DFT results

ScInO2 in #194 by HSE03 => volume 14.0 Å³ per atom